Computed values

Within r2SCAN+D4, a neutral Ag interstitial in Na2AgP (space group Cmcm) (32-atom cell, μ_i = μ_i(pure element)) is found to have a defect formation energy of 1.71 eV. Within PET-MAD-S 1.6 (machine-learned potential), neutral H at an interstitial site in YRuPdSi2 (space group I-4m2) (25-atom cell, μ_i = μ_i(pure element)) is found to have a defect formation energy of 0.24 eV. A neutral Ti vacancy (site 1 of 3) in Ti5WRu4 (space group P4/mmm) (40-atom cell, from the pure elements) was studied in HSE06 (remark: doubtful: it includes the strain energy of another functional's geometry), where its defect formation energy equals 5.37 eV. A neutral Cd-site vacancy in MgCdZn2O4 (space group I-42m) (32-atom cell, μ_i = μ_i(pure element)) was studied in PBEsol (remark: doubtful: the cell, or its vacuum, may be too small for this result), where its defect formation energy equals 4.60 eV. A neutral As-site vacancy (site 2 of 6) in In2Ga3BAs6 (space group Pmm2) (24-atom cell, μ_i = μ_i(pure element)) was studied in MACE-MPA-0 (machine-learned potential), where its defect formation energy equals 1.70 eV. Neutral B at an interstitial site in Pt7Cu2 (space group P-31m) (27-site supercell, μ_Pt at the Pt-rich limit) was studied in OFR2 (remark: doubtful: it includes the strain energy of another functional's geometry), where its defect formation energy equals -0.15 eV. Within vdW-DF2, a neutral Al vacancy (8-fold site) in Y2Pt4NiAl3 (space group P-4m2) (30-atom cell, from the pure elements) (remark: doubtful: it includes the strain energy of another functional's geometry) is found to have a defect formation energy of 1.13 eV. Within r²SCAN, a neutral Co vacancy (next to 6 Co and 8 Ga) in RhCo4Ga5 (space group P4/mmm) (40-atom cell, from the pure elements) is found to have a defect formation energy of 0.17 eV. A neutral Ag antisite on the Li site in LiIr2AgO6 (space group R3) (40-atom cell, μ_i = μ_i(pure element)) was studied in PBEsol, where its defect formation energy equals 3.94 eV. A neutral Bi antisite on the Sc site (4-fold site) in Sc4BiS2 (space group P2_1/m) (28-atom cell, μ_i = μ_i(pure element)) was studied in TM (remark: doubtful: it includes the strain energy of another functional's geometry), where its defect formation energy equals 3.11 eV. Within vdW-DF2, a neutral Zr-site vacancy (site 1 of 3) in HfZr5C5 (space group P-1) (33-atom cell, μ_i = μ_i(pure element)) (remark: doubtful: it includes the strain energy of another functional's geometry) is found to have a defect formation energy of 4.18 eV. Within rev-vdW-DF2, a neutral Ta-site vacancy (site 2 of 2) in Ta2WSe2Te4 (space group P3m1) (36-atom cell, μ_i = μ_i(pure element)) (remark: doubtful: it includes the strain energy of another functional's geometry) is found to have a defect formation energy of 1.63 eV. Within SevenNet-0 (machine-learned potential), a neutral B-on-Al antisite in Nb4AlB (space group P4/mcc) (24-atom cell, from the pure elements) is found to have a defect formation energy of 0.11 eV. A neutral W-on-Mo antisite (site 2 of 2) in TaWMo2S8 (space group Pm) (24-atom cell, from the pure elements) was studied in r2SCAN+D3(BJ)-ATM, where its defect formation energy equals 0.19 eV. A neutral Pb-site vacancy in PbCdSn2Te4 (space group P2/m) (32-atom cell, μ_i = μ_i(pure element)) was studied in PBEsol, where its defect formation energy equals 1.17 eV. Within r²SCAN, a neutral Mg-site vacancy in a sheet of MgSn3O4 (32-atom cell, μ_i = μ_i(pure element)) is found to have a defect formation energy of 5.04 eV.